Calculated properties

compound; space group; functional; result
monoclinic TaSn2Na3Se6; C2/m; r2SCAN+rVV10; volume 24.4 Å³/atom
tetragonal Cu4Pd8Ca; I4/mmm; r2SCAN; "electrons per atom (filled shells, Pd 4d) 9.5; band centre from the Fermi level (filled shells, Pd 4d) -2.35 eV; electrons per atom (filled shells, Cu 3d) 9.8; band centre from the Fermi level (filled shells, Cu 3d) -2.24 eV"
cubic HfPdBa2O6; Fm-3m; r2SCAN; volume 13.6 Å³/atom
triclinic C14H8Cd3N10S6; P-1; r2SCAN+rVV10; "electron density of states mass 13 m_e; effective density of conduction states at 300 K 1.2e+21 per cm³; distance to the next conduction band 0.07 eV; hole mass 13 m_e; hole density of states mass 9.6 m_e; effective density of valence states at 300 K 7.4e+20 per cm³"